We ran HSE06 hybrid DFT on weberite-type Na2NiCrF7 and found that its high-frequency relative permittivity is 2.14, its refraction index is 1.46, its optical birefringence is 0.019, its reflectance R (hν < Eg) is 0.035 and its electronic contribution to the polarizability is 8.90 Å³ per formula unit.

When laihunite (Fe3Si2O8) is calculated with HSE06 hybrid DFT, the high-frequency relative permittivity is 3.89, the refraction index is 1.97, the optical birefringence is 0.038, the reflectance R (hν < Eg) is 0.107 and the electronic contribution to the polarizability is 16.8 Å³ per formula unit.

We ran HSE06 hybrid DFT on BaLaAgSe3 (Cmcm, #63) and found that its high-frequency relative permittivity is 6.20, its refraction index is 2.49, its optical birefringence is 0.132, its reflectance R (hν < Eg) is 0.182 and its electronic contribution to the polarizability is 26.0 Å³ per formula unit.

When NbP2S8 (P-4n2, #118) is calculated with r2SCAN meta-GGA, the high-frequency relative permittivity is 4.87, the phonon contribution to the static permittivity is 1.42, the refraction index is 2.21, the optical birefringence is 0.369, the reflectance R (hν < Eg) is 0.142 and the electronic contribution to the polarizability is 37.6 Å³ per formula unit.

We ran HSE06 hybrid DFT on RbBe2F5 (C2, #5) and found that its high-frequency relative permittivity is 1.81, its refraction index is 1.35, its optical birefringence is 0.007, its reflectance R (hν < Eg) is 0.022 and its electronic contribution to the polarizability is 5.72 Å³ per formula unit. Experiment gives RbBe2F5 (phase not stated) a refractive index of 1.332 (mean index).

When ZnMoO4 (zinc molybdate) (P21/c, #14) is calculated with HSE06 hybrid DFT, the high-frequency relative permittivity is 3.47, the refraction index is 1.86, the optical birefringence is 0.039, the reflectance R (hν < Eg) is 0.091 and the electronic contribution to the polarizability is 9.02 Å³ per formula unit.

We ran r2SCAN meta-GGA on GeF3 (R-3) and found that its high-frequency relative permittivity is 2.62, its phonon contribution to the static permittivity is 21.5, its refraction index is 1.62, its optical birefringence is 0.028, its reflectance R (hν < Eg) is 0.056 and its electronic contribution to the polarizability is 4.54 Å³ per formula unit.

When K2NiF4-type Ba2ZrO4 is calculated with HSE06 hybrid DFT, the high-frequency relative permittivity is 3.94, the refraction index is 1.98, the optical birefringence is 0.027, the reflectance R (hν < Eg) is 0.109 and the electronic contribution to the polarizability is 14.0 Å³ per formula unit.

We ran HSE06 hybrid DFT on BaCo(CO3)F2 (P63, #173) and found that its high-frequency relative permittivity is 2.78, its refraction index is 1.67, its optical birefringence is 0.116, its reflectance R (hν < Eg) is 0.063 and its electronic contribution to the polarizability is 8.97 Å³ per formula unit.

When wurtzite lithium chloride is calculated with HSE06 hybrid DFT, the high-frequency relative permittivity is 2.37, the refraction index is 1.54, the optical birefringence is 0.008, the reflectance R (hν < Eg) is 0.045 and the electronic contribution to the polarizability is 3.06 Å³ per formula unit. When LiCl (Fm-3m) is measured, the electronic permittivity is 2.7 (table mostly at 300 K) and the refractive index is 1.662 (at 589 nm, 298 K).

When Cs2YbCl4 (I4/mmm) is calculated with r2SCAN and r2SCAN+rVV10, the high-frequency relative permittivity is 2.86, the phonon contribution to the static permittivity is 4.59, the refraction index is 1.69, the optical birefringence is 0.056, the reflectance R (hν < Eg) is 0.066 and the electronic contribution to the polarizability is 22.2 Å³ per formula unit.

We ran HSE06 hybrid DFT on Rb2LiPO4 (Cmc21) and found that its high-frequency relative permittivity is 2.40, its refraction index is 1.55, its optical birefringence is 0.005, its reflectance R (hν < Eg) is 0.046 and its electronic contribution to the polarizability is 9.44 Å³ per formula unit.